{"compound": "Rh", "space_group": "Fm3̄m, no. 225", "system": "one phosphorus atom captured by a single vacancy, P next to 12 Rh, including the vacancy's formation, P taken from P2 gas", "method": "RPBE on rescaled r2SCAN geometries", "remark": "not checked against measurements; it has a very soft mode at the vacancy, so its vibrations are rough", "solution energy with zero-point vibrational energy (ZPVE) evaluated at the r2SCAN level [eV]": -0.88}